Simulation summary

transition-state theory with Eckart tunneling on ωB97M-V//ωB97X-D3(BJ) gives the gas-phase reaction MoOF4 + HOSiH2OSiH2OH → MoO(OSiH2OSiH2OH)F3 + HF (path: proton relay through the neighboring OH; second reactant: a molecular model of a pair of neighbouring silanols; surface modeled: silica) (remark: not checked against measurements; the direct proton transfer may be lower; overstated, as the saddle lies below the reactants) a log10 of the reaction efficiency k/k_coll at 100 °C in the high-pressure limit of -6.6, a log10 of the reaction efficiency k/k_coll at 200 °C in the high-pressure limit of -6.8, a log10 of the reaction efficiency k/k_coll at 300 °C in the high-pressure limit of -6.8 and a log10 of the reaction efficiency k/k_coll at 400 °C in the high-pressure limit of -6.9.
DFT (r2SCAN) predicts that an O atom (bonded to 1 In and 2 Ga; 3.15 Å from the defect) at an O vacancy (charge 0; the missing O was bonded to 4 In; nearest metals In at 1.8 Å, In at 2.2 Å, In at 2.3 Å, In at 2.4 Å and Ga at 3.6 Å) in amorphous In-Ga oxide (In:Ga = 3:1) (remark: such values missed their lab check; a learned potential made the glass) has a ¹⁷O quadrupole coupling C_Q (eQV_zz/h) of 5.84 MHz and an EFG tensor asymmetry of 0.32.
harmonic transition-state theory on rev-vdW-DF2 predicts that SiHI₃* → SiI₃* + H* on the Si-terminated CoSi₂(111) surface (remark: this method missed its lab check on barriers; the saddle is mainly another motion than the bond's breaking) has a log10 k_f(200 °C) in s⁻¹ of 10.4, a log10 k_f(300 °C) in s⁻¹ of 10.8, a log10 k_f(400 °C) in s⁻¹ of 11.1, a base-10 logarithm of the per-site reverse rate constant in s⁻¹ at 300 °C and unit coverages of 0.1 and a log10 of the reactive sticking coefficient at 300 °C of -1.2.
r2SCAN ΔSCF gives a Zn atom (neighbours O at 2.02, 2.04, 2.06, 2.18 and 2.19 Å; nearest metal In at 3.01 Å; 2.25 Å from the defect) at interstitial H (charge +1; as a hydroxyl; nearest metals Zn at 2.2 Å, In at 2.6 Å, Ga at 2.7 Å, In at 2.8 Å and Ga at 2.9 Å) in amorphous InGaZnO₄ (a-InGaZnO₄) (remark: not checked against measurements; a learned potential made the glass; without the cell's charged background, about 0.2 eV higher per unit of positive charge) a XPS chemical shift ΔE_b of the Zn 2p level relative to its mean in the defect-free film of 0.42 eV.
rev-vdW-DF2//r2SCAN+rVV10 predicts that Si₂H₆ adsorbed on a bare anatase TiO₂(101) slab (coverage 0.86 per nm², reacted: split into SiH2 (on O) and SiH4 (unbound), 1 Si-H and 1 Si-Si bonds opened and 1 Si-H bond formed) (remark: not checked against measurements; electrons probably enter the slab's conduction band, so it's sensitive to the cell and method; other products may be lower) has an energy change on reactive adsorption of the gas-phase molecule (negative if exothermic) of -1.64 eV.
rev-vdW-DF2 gives the band of the C-O stretch of CO bonded to Mo (the lower in wavenumber of 2 such; 4 modes per cell) at the reacting site after the step Mo(CO)6 → Mo(CO)5* + CO on β-Si3N4(0001) with 6.0 NH2 and 6.0 NH per nm² (1.5 nm² cell) (remark: not checked against measurements; the product may have lower forms) an integrated IR absorption intensity per cell, polarised along the surface normal of 580 km/mol.
RPBE ΔSCF on r2SCAN+rVV10 geometries predicts that a C atom (bonded to N and 2 C, and to Rh of the surface; one of 2 alike) of intact adsorbed benzotriazole on clean Rh(111) surface (at a coverage of 1.01/nm²) (remark: not checked against measurements) has a core-level C 1s binding-energy shift (relative to C bonded to N and 2 C in gaseous benzotriazole, 1.38, 1.40 and 1.41 Å from its heavy neighbours, after adding the adsorbate-free surface's work function) of -0.75 eV.
DFT (r2SCAN) gives a pair made of interstitial hydrogen and interstitial nitrogen in baddeleyite-type hafnium(IV) oxide (net magnetization 1 μB (q = -1), 0 μB (q = -2), metastable geometry for q = -2) (remark: one charge is never the lowest (negative U); the same atoms are lower as another defect; such energies were too low in their lab check) a vertical optical emission energy, conduction band to defect, charge -1 before capture of 0.83 eV and a vertical electron photoionization energy of the defect in charge state -2 of 3.84 eV.
DFT (PBEsol) gives the band of the Si-Cl stretch of Cl bonded to Si (mixed with the motion of the slab's own bonds; one mode per cell) at the reacting site before the step Cl* + H* → HCl(g) (at two bonded surface atoms (Si-Cl and Ge-H)) on Si(110) surface with all other sites capped by H (cell area 1.3 nm²) an average length of the stretching bonds of 2.093 angstrom.
TASK on r2SCAN+rVV10 geometries gives a shorted capacitor of wurtzite AlN (0001) between Hf-ended HfN(111) electrodes (8 cation planes thick, rock-salt HfN strained to fit the film, abrupt single-domain model) (remark: the same calculation in HSE06 missed its lab check) an electron Schottky barrier height with polarization pointing away from the interface of 1.27 eV, a conduction-band offset from the electrode Fermi level (P toward the interface) of 3.00 eV, a p-type SBH (polarization away from the interface) of 4.78 eV and a p-type Schottky barrier with polarisation pointing towards the interface of 3.05 eV.
ωB97X-D3(BJ) gives gaseous GaCl3(OMe2) (name: trichloro(dimethyl ether)gallium) a charge on the Ga atom from Hirshfeld population analysis (HPA) of 0.43 e, a minimum Hirshfeld atomic charge q(Cl) of -0.24 e, a most positive stockholder (Hirshfeld) charge of any Cl atom of -0.23 e and a Hirshfeld charge on the dimethyl ether ligand of 0.27 e.
DFT (PBEsol) gives the perovskite compound BaTiO₃ (R3m phase, (110) film, biaxial strain of 0%) (remark: not checked against measurements) a lowest zone-center optical phonon frequency of the 20-atom cell without LO-TO splitting of 100 cm⁻¹ and a max. optical phonon freq. at Γ (20-atom cell, no NAC) of 767 cm⁻¹.